Calculated properties

NiSi₂ (nickel disilicide) [Fm-3m, #225], additional atom of platinum, on a Ni site, having kicked out the Ni atom; r²SCAN (remark: the real crystal may never be dilute in its defects); displacement of the Pt atom from the nearest ideal Ni lattice site 0.05 Å